Computed values

Formula	Case	Theory	Remark	Smallest-magnitude principal component of A(²⁷Al) [MHz]	Principal ²⁷Al hyperfine coupling of second-largest magnitude [MHz]	Principal ²⁷Al hyperfine coupling of largest magnitude [MHz]
α-Al₂O₃	nearest-neighbor Hf(Al)–Hf(Al) pair, charge -1, spin 1/2, about Ci symmetry, nucleus: Al with 6 O at 1.74 to 2.05 Å, 3.34 Å from the atom with the most spin, mean of 2 alike	HSE	the isotropic part lacks core polarization	19.6	19.6	23.0